Sr2FeUO6 [P21/c] | r2SCAN+U | 46 component of the elastic stiffness tensor in Voigt notation: 2.0 GPa
CaMg2Ga2N4 [Cm] | r²SCAN | 11 component of the elastic stiffness tensor in Voigt notation: 204 GPa | 12 component of the elastic stiffness tensor in Voigt notation: 72.1 GPa | 13 component of the elastic stiffness tensor in Voigt notation: 104 GPa | 22 component of the elastic stiffness tensor in Voigt notation: 274 GPa | 23 component of the elastic stiffness tensor in Voigt notation: 61.6 GPa | 33 component of the elastic stiffness tensor in Voigt notation: 220 GPa
Na3GaB4O9 [P2_1/m] | r²SCAN | 11 component of the elastic stiffness tensor in Voigt notation: 118 GPa | 12 component of the elastic stiffness tensor in Voigt notation: 34.8 GPa | 13 component of the elastic stiffness tensor in Voigt notation: 42.3 GPa | 22 component of the elastic stiffness tensor in Voigt notation: 131 GPa | 23 component of the elastic stiffness tensor in Voigt notation: 31.6 GPa | 33 component of the elastic stiffness tensor in Voigt notation: 114 GPa
K2CdPb [Cmcm] | r²SCAN | 11 component of the elastic stiffness tensor in Voigt notation: 29.3 GPa | 12 component of the elastic stiffness tensor in Voigt notation: 5.3 GPa | 13 component of the elastic stiffness tensor in Voigt notation: 5.0 GPa | 22 component of the elastic stiffness tensor in Voigt notation: 28.0 GPa | 23 component of the elastic stiffness tensor in Voigt notation: 13.0 GPa | 33 component of the elastic stiffness tensor in Voigt notation: 24.1 GPa